DFT (PBE) run on cubic Cs2NaLuH6 (space group Fm-3m) finished: mean atomic volume = 19.5 A^3/atom
DD-r2SCANH with spin-orbit coupling run on orthorhombic BaLu2S4 (space group Cmcm) finished: bandgap difference (lowest direct − fundamental, DD-r2SCANH) = 0.32 eV
r2SCAN+rVV10 run on monoclinic ScTh2PSe4 (space group C2/c) finished: mean atomic volume = 25.1 A^3/atom
r2SCAN meta-GGA run on trigonal Gd3FeAl5 (space group P-3m1) finished: volumetric mass density = 6.11 g/cc, energy relative to the most stable decomposition products = 25 meV atom⁻¹, cohesive energy Ec = 4.31 eV atom⁻¹, Fermi-level density of states = 0.66 per eV per atom